Simulation summary

crystal & case & functional & remark & energy required to remove the F atom to a free neutral atom at fixed defect charge +1 [eV] \\
\hline
F-decorated O vacancy near the interface of amorphous SiO$_{2}$ on amorphous InGaZnO$_{4}$ & 1.6 Å into the amorphous SiO2 from interface 1 & hybrid DFT (HSE06) & one site in one model; a nearby site is lower; a lower state of another sort isn't counted; includes a wider rearrangement of the stack; not checked against measurements & 8.02 \\